{"formula": "bare W(110)", "case": "reaction SiH3(NiPr2) → SiH2(NiPr2)* + H* (SiH3(NiPr2) = (diisopropylamino)silane) at a full inhibitor layer of aniline (bound by aniline → C6H6N* + ½ H2; 2.7 per nm²), less one molecule per cell,, 1.48 nm² cell, gas at 10 Pa", "xc": "transition-state theory on optB88-vdW//r²SCAN+rVV10", "remark": "not checked against measurements; assumes that the H is carried off; with estimated vibrations", "lg(r_net / s⁻¹) per site, competing pathways excluded, T = 150 °C": 4.3, "lg(r_net / s⁻¹) per site, competing pathways excluded, T = 250 °C": 4.3, "lg(r_net / s⁻¹) per site, competing pathways excluded, T = 350 °C": 4.3}
{"formula": "bare Ru(0001) surface", "case": "reaction MoO2Cl2 → MoOCl2* + O* at a full inhibitor layer of butylphosphonic acid (bound by BuPO3H2 → PC4H10O3* + ½ H2; 5.7 per nm²), at a gas pressure of 10 Pa, in a 1.57 nm² simulation cell", "xc": "transition-state theory on optB88-vdW//r²SCAN+rVV10", "remark": "not checked against measurements; a higher saddle may lie on the way; an inhibitor lifts off the surface, over an unknown barrier; from a constrained structure, not a true saddle; includes a rearrangement of the surface; other bonds change too; the adsorbed precursor is ionized, so this holds only at about one per cell; the inhibitors move aside, over an unknown barrier; the product can fall back, so it assumes a further step that takes 1 s; the reference layer relaxed to a lower form; the top may be a constrained point on the way into the layer; with estimated vibrations", "lg(r_net / s⁻¹) per site, competing pathways excluded, T = 250 °C": -11.2}
{"formula": "amorphous SiO2 with 4.1 OH per nm²", "case": "reaction O-H* + MoO2Cl2 → O-MoO2Cl* + HCl at a full inhibitor layer of octylphosphonic acid (bound by OctPO3H2 + OH* → PC8H18O3* + H2O; 4.1 per nm²), less one molecule per cell,, 1.45 nm² cell, gas at 10 Pa", "xc": "transition-state theory on ωB97M-V//r²SCAN+rVV10", "remark": "not checked against measurements; from a constrained structure, not a true saddle; one patch of a glass that a learned potential made; the reference layer relaxed to a lower form; the separated products may be too high; the slab has a lower form; the top may be a constrained point on the way into the layer; with estimated vibrations", "lg(r_net / s⁻¹) per site, competing pathways excluded, T = 250 °C": 1.0, "lg(r_net / s⁻¹) per site, competing pathways excluded, T = 400 °C": 0.7, "lg(r_net / s⁻¹) per site, competing pathways excluded, T = 550 °C": 0.5}
{"formula": "bare TiN(100)", "case": "reaction MoCl5 → MoCl4* + Cl* at a full inhibitor layer of 1,2-ethanedithiol (bound by ethanedithiol → C2H5S2* + ½ H2; 3.4 per nm²), 1.78 nm² cell, gas at 10 Pa", "xc": "transition-state theory on optB88-vdW//r²SCAN+rVV10", "remark": "not checked against measurements; from a constrained structure, not a true saddle; its electronic state is in doubt; other bonds change too; the adsorbed precursor is ionized, so this holds only at about one per cell; the inhibitors move aside, over an unknown barrier; the rate leaves out the wait in a deeper state, so may be far too fast; the reference layer relaxed to a lower form; the top may be a constrained point on the way into the layer; with estimated vibrations", "lg(r_net / s⁻¹) per site, competing pathways excluded, T = 250 °C": 4.1, "lg(r_net / s⁻¹) per site, competing pathways excluded, T = 400 °C": 3.0, "lg(r_net / s⁻¹) per site, competing pathways excluded, T = 550 °C": -0.1}